{"formula": "an isolated pair of neutral Fe and I atoms", "case": "lowest electronic state found, relative to the separate atoms", "xc": "scalar-relativistic LDA", "remark": "not checked against measurements", "pair potential V(r) at r = 0.7 Å [eV]": 647.5, "pair potential V(r) at r = 0.8 Å [eV]": 398.6, "pair potential V(r) at r = 0.9 Å [eV]": 251.8, "pair potential V(r) at r = 1 Å [eV]": 158.1, "pair potential V(r) at r = 1.1 Å [eV]": 98.75, "pair potential V(r) at r = 1.2 Å [eV]": 63.19}
{"formula": "an isolated pair of neutral Rb and I atoms", "case": "lowest electronic state found, relative to the separate atoms", "xc": "scalar-relativistic ωB97M-V", "remark": "not checked against measurements", "pair potential V(r) at r = 0.3 Å [eV]": 11403.5, "pair potential V(r) at r = 0.35 Å [eV]": 7811.2, "pair potential V(r) at r = 0.4 Å [eV]": 5388.8, "pair potential V(r) at r = 0.45 Å [eV]": 3832.1, "pair potential V(r) at r = 0.5 Å [eV]": 2826.4, "pair potential V(r) at r = 0.6 Å [eV]": 1648.6}
{"formula": "neutral Ge atom interacting with a neutral Rb atom in vacuum", "case": "lowest-energy electronic solution found, vs. two non-interacting atoms", "xc": "scalar-relativistic MP2", "remark": "not checked against measurements", "pair potential V(r) at r = 0.9 Å [eV]": 221.2, "pair potential V(r) at r = 1 Å [eV]": 145.2, "pair potential V(r) at r = 1.1 Å [eV]": 97.64, "pair potential V(r) at r = 1.2 Å [eV]": 66.34, "pair potential V(r) at r = 1.3 Å [eV]": 45.31, "pair potential V(r) at r = 1.4 Å [eV]": 31.11}
{"formula": "neutral Mn atom interacting with a neutral Ge atom in vacuum", "case": "lowest-energy electronic solution found, vs. two non-interacting atoms", "xc": "scalar-relativistic Hartree-Fock", "remark": "not checked against measurements", "pair potential V(r) at r = 0.6 Å [eV]": 698.3, "pair potential V(r) at r = 0.7 Å [eV]": 420.1, "pair potential V(r) at r = 0.8 Å [eV]": 265.0, "pair potential V(r) at r = 0.9 Å [eV]": 168.8, "pair potential V(r) at r = 1 Å [eV]": 108.1, "pair potential V(r) at r = 1.1 Å [eV]": 69.96}
{"formula": "an isolated pair of neutral Zn and Cd atoms", "case": "lowest electronic state found, relative to the separate atoms", "xc": "scalar-relativistic PBE0", "remark": "not checked against measurements", "pair potential V(r) at r = 0.8 Å [eV]": 405.8, "pair potential V(r) at r = 0.9 Å [eV]": 257.4, "pair potential V(r) at r = 1 Å [eV]": 165.7, "pair potential V(r) at r = 1.1 Å [eV]": 106.2, "pair potential V(r) at r = 1.2 Å [eV]": 67.83, "pair potential V(r) at r = 1.3 Å [eV]": 43.88}
{"formula": "an isolated pair of neutral Be and Pt atoms", "case": "lowest electronic state found, relative to the separate atoms", "xc": "scalar-relativistic LDA", "remark": "not checked against measurements; lacks spin-orbit coupling, which matters here", "pair potential V(r) at r = 1.3 Å [eV]": 3.438, "pair potential V(r) at r = 1.4 Å [eV]": -0.209, "pair potential V(r) at r = 1.5 Å [eV]": -2.454, "pair potential V(r) at r = 1.6 Å [eV]": -3.768}
{"formula": "neutral Pd atom interacting with a neutral Cs atom in vacuum", "case": "lowest-energy electronic solution found, vs. two non-interacting atoms", "xc": "scalar-relativistic PBE0", "remark": "not checked against measurements", "pair potential V(r) at r = 0.35 Å [eV]": 9253.3, "pair potential V(r) at r = 0.4 Å [eV]": 6428.0, "pair potential V(r) at r = 0.45 Å [eV]": 4654.2, "pair potential V(r) at r = 0.5 Å [eV]": 3449.2, "pair potential V(r) at r = 0.6 Å [eV]": 1949.3, "pair potential V(r) at r = 0.7 Å [eV]": 1132.2}
{"formula": "neutral Ga atom interacting with a neutral As atom in vacuum", "case": "lowest-energy electronic solution found, vs. two non-interacting atoms", "xc": "scalar-relativistic ωB97M-V", "remark": "not checked against measurements", "pair potential V(r) at r = 1.2 Å [eV]": 40.37, "pair potential V(r) at r = 1.3 Å [eV]": 25.45, "pair potential V(r) at r = 1.4 Å [eV]": 15.82, "pair potential V(r) at r = 1.5 Å [eV]": 9.505, "pair potential V(r) at r = 1.6 Å [eV]": 5.376, "pair potential V(r) at r = 1.8 Å [eV]": 1.046}
{"formula": "neutral Ne atom interacting with a neutral Ba atom in vacuum", "case": "lowest-energy electronic solution found, vs. two non-interacting atoms", "xc": "scalar-relativistic CCSD(T)", "remark": "not checked against measurements; the basis may hold a barely bound electron too tightly", "pair potential V(r) at r = 0.35 Å [eV]": 2800.8}
{"formula": "neutral As atom interacting with a neutral Ba atom in vacuum", "case": "lowest-energy electronic solution found, vs. two non-interacting atoms", "xc": "scalar-relativistic r2SCAN", "remark": "not checked against measurements", "pair potential V(r) at r = 0.7 Å [eV]": 885.0, "pair potential V(r) at r = 0.8 Å [eV]": 535.5, "pair potential V(r) at r = 0.9 Å [eV]": 334.2, "pair potential V(r) at r = 1 Å [eV]": 217.8, "pair potential V(r) at r = 1.1 Å [eV]": 146.4, "pair potential V(r) at r = 1.2 Å [eV]": 99.77}
{"formula": "neutral S atom interacting with a neutral Tl atom in vacuum", "case": "lowest-energy electronic solution found, vs. two non-interacting atoms", "xc": "scalar-relativistic LDA", "remark": "not checked against measurements", "pair potential V(r) at r = 0.7 Å [eV]": 623.0, "pair potential V(r) at r = 0.8 Å [eV]": 375.5, "pair potential V(r) at r = 0.9 Å [eV]": 229.7}
{"formula": "neutral C atom interacting with a neutral In atom in vacuum", "case": "lowest-energy electronic solution found, vs. two non-interacting atoms", "xc": "scalar-relativistic CCSD(T)", "remark": "not checked against measurements", "pair potential V(r) at r = 1 Å [eV]": 48.43, "pair potential V(r) at r = 1.1 Å [eV]": 30.99, "pair potential V(r) at r = 1.2 Å [eV]": 19.59, "pair potential V(r) at r = 1.3 Å [eV]": 11.99, "pair potential V(r) at r = 1.4 Å [eV]": 6.857, "pair potential V(r) at r = 1.5 Å [eV]": 3.460}
{"formula": "neutral S atom interacting with a neutral Pb atom in vacuum", "case": "lowest-energy electronic solution found, vs. two non-interacting atoms", "xc": "scalar-relativistic ωB97M-V", "remark": "not checked against measurements", "pair potential V(r) at r = 0.3 Å [eV]": 7717.5, "pair potential V(r) at r = 0.35 Å [eV]": 5217.2, "pair potential V(r) at r = 0.4 Å [eV]": 3637.5, "pair potential V(r) at r = 0.45 Å [eV]": 2593.3, "pair potential V(r) at r = 0.5 Å [eV]": 1893.6, "pair potential V(r) at r = 0.6 Å [eV]": 1078.3}
{"formula": "neutral Li atom interacting with a neutral Zn atom in vacuum", "case": "lowest-energy electronic solution found, vs. two non-interacting atoms", "xc": "scalar-relativistic MP2", "remark": "not checked against measurements", "pair potential V(r) at r = 2.2 Å [eV]": 0.437, "pair potential V(r) at r = 2.4 Å [eV]": 0.187, "pair potential V(r) at r = 2.6 Å [eV]": 0.066}
{"formula": "an isolated pair of neutral H and Ne atoms", "case": "lowest electronic state found, relative to the separate atoms", "xc": "scalar-relativistic CCSD(T)", "remark": "not checked against measurements", "pair potential V(r) at r = 0.25 Å [eV]": 168.4, "pair potential V(r) at r = 0.3 Å [eV]": 109.5, "pair potential V(r) at r = 0.35 Å [eV]": 73.22, "pair potential V(r) at r = 0.4 Å [eV]": 50.11, "pair potential V(r) at r = 0.45 Å [eV]": 35.08, "pair potential V(r) at r = 0.5 Å [eV]": 25.14}
{"formula": "neutral Ne atom interacting with a neutral Zr atom in vacuum", "case": "lowest-energy electronic solution found, vs. two non-interacting atoms", "xc": "scalar-relativistic CCSD(T)", "remark": "not checked against measurements", "pair potential V(r) at r = 1.5 Å [eV]": 8.713, "pair potential V(r) at r = 1.6 Å [eV]": 5.805, "pair potential V(r) at r = 1.8 Å [eV]": 2.598, "pair potential V(r) at r = 2 Å [eV]": 1.233, "pair potential V(r) at r = 2.2 Å [eV]": 0.724, "pair potential V(r) at r = 2.4 Å [eV]": 0.463}